Simulation summary

Meep, on r2SCAN gives Sc2Ni2Zn (Immm, #71) a wire-grid extinction ratio (ER) at λ = 193 nm of 9.7 dB and a WGP transmission T (λ = 193 nm) of 24 %.

Meep, on r2SCAN+rVV10 predicts that Sc4GeTe3 (Pm-3m, #221) has a wire-grid extinction ratio (ER) at λ = 193 nm of 25.5 dB and a WGP transmission T (λ = 193 nm) of 28 %.

Meep, on r2SCAN+U with the gap of HSE06 predicts that MgV4O9 (P4/n, #85) has a wire-grid extinction ratio (ER) at λ = 193 nm of 9.9 dB and a WGP transmission T (λ = 193 nm) of 33 %.

Meep, on r2SCAN gives ScTi3 (P6_3/mmc, #194) a wire-grid extinction ratio (ER) at λ = 193 nm of 9.0 dB and a WGP transmission T (λ = 193 nm) of 21 %.